Computed values

magnesium tin zinc oxide (Mg3Sn2ZnO6) (Pm, no. 6), V_{O}^0 (next to 4 Mg), 24-atom supercell, referenced to the pure elements / r2SCAN+D3(BJ) / defect formation energy 5.99 eV
barium iron carbide (BaFe2C2) (I4/mmm, no. 139), V_{Fe}^0, 25-atom supercell, referenced to the pure elements / DFT-PBEsol / defect formation energy 2.58 eV
Ti3Mo2Ni (P4/mmm), neutral Mo vacancy, 24-atom cell, from the pure elements / DFT (r2SCAN) / defect formation energy 1.91 eV
titanium tantalum niobium carbide (Ti2TaNbC4) (R-3m, no. 166), Ti_{Ta}^0, 32-atom supercell, referenced to the pure elements / DFT (LDA) (remark: doubtful: it includes the strain energy of another functional's geometry) / defect formation energy -0.38 eV
titanium vanadium molybdenum nitride (Ti2VMo5N4) (Pmm2, no. 25), Ti_{Mo}^0 (site 1 of 5), 24-atom supercell, referenced to the pure elements / DFT (r2SCAN) / defect formation energy -1.68 eV
rubidium magnesium antimonide (RbMg4Sb3) (R-3m, no. 166), Rb_{i}^0, 32-atom supercell, referenced to the pure elements / N12 / defect formation energy 1.43 eV
LaScZn4 intermetallic (F-43m, no. 216), Zn_{Sc}^0, 24-atom supercell, referenced to the pure elements / MS0 (remark: doubtful: it includes the strain energy of another functional's geometry) / defect formation energy 1.02 eV
strontium zincate (P3121, no. 152), V_{O}^0, 36-atom supercell, referenced to the pure elements / DFT (r2SCAN) / defect formation energy 4.60 eV
ordered NbAs0.375P0.625 (Cmm2, no. 35), V_{As}^0 (site 1 of 2), 32-atom supercell, referenced to the pure elements / DFT-PBEsol / defect formation energy 3.82 eV
manganese gold germanide (MnAu14Ge) (Amm2, no. 38), Mn_{Au}^0 (site 6 of 7), 32-atom supercell, referenced to the pure elements / vdW-DF-C09 (remark: doubtful: it includes the strain energy of another functional's geometry) / defect formation energy 0.15 eV
magnesium cadmium zinc oxide (MgCdZn4O6) (P3, no. 143), Cd_{Zn}^0 (site 2 of 2), 36-atom supercell, referenced to the pure elements / DFT (LDA) (remark: doubtful: it includes the strain energy of another functional's geometry) / defect formation energy 1.36 eV
ordered CaTe0.75Se0.25 (Pm-3m, no. 221), Te_{Se}^0, 32-atom supercell, referenced to the pure elements / PET-MAD-S 1.6+D3(BJ) (machine-learned potential) / defect formation energy 0.48 eV
NiO2F (C2221, no. 20), O_{i}^0, 32-atom supercell, referenced to the pure elements / DFT (r2SCAN) (remark: doubtful: the cells may be in different spin or electronic states, so their differences needn't come from the stated change) / defect formation energy -0.88 eV
LaAl2Si2 (P-3m1), neutral Al-on-Si antisite, 45-atom cell, from the pure elements / r2SCAN+SOC / defect formation energy 0.85 eV
manganese iron tantalum oxide (Mn2FeTaO6) (R3, no. 146), Mn_{Fe}^0, 40-atom supercell, referenced to the pure elements / DFT (r2SCAN) / defect formation energy -0.67 eV
Sb4SSeTe4 (R3m, no. 160), Se_{i}^0, 40-atom supercell, referenced to the pure elements / DFT (LDA) / defect formation energy 2.18 eV
Sc2FeAu intermetallic (P4/mmm, no. 123), Sc_{Fe}^0, 32-atom supercell, referenced to the pure elements / DFT-PBEsol / defect formation energy 1.29 eV
LaRhSn3 intermetallic (I4mm, no. 107), B_{i}^0, 25-atom supercell, referenced to the pure elements / GAM (remark: doubtful: it includes the strain energy of another functional's geometry) / defect formation energy 2.45 eV
Ag4BiSb (F-43m), neutral N interstitial, 24-atom cell, from the pure elements / optB88-vdW (remark: doubtful: it includes the strain energy of another functional's geometry) / defect formation energy 2.27 eV
Ti3Pt2PdZnIn2 (Amm2), neutral C interstitial, 27-atom cell, from the pure elements / r2SCAN+D3(BJ)-ATM+SOC (remark: doubtful: it includes the strain energy of another functional's geometry) / defect formation energy 0.97 eV
magnesium yttrium nitride (MgY3N) (Pm-3m, no. 221), V_{Y}^0, 40-atom supercell, referenced to the pure elements / DFT-PBEsol / defect formation energy 2.57 eV
radium iron tantalum oxide (Ra2FeTaO6) (Fm-3m, no. 225), V_{Fe}^0, 40-atom supercell, referenced to the pure elements / DFT (r2SCAN) (remark: not the ground state) / defect formation energy 8.07 eV
Ge3Si3N8 (P-6), neutral F interstitial, 28-atom cell, from the pure elements / DFT (LDA) (remark: doubtful: it includes the strain energy of another functional's geometry) / defect formation energy -0.99 eV
SnGe3Te4 (R3m), neutral Te-on-Ge antisite, 32-atom cell, from the pure elements / DFT-PBEsol (remark: doubtful) / defect formation energy 0.79 eV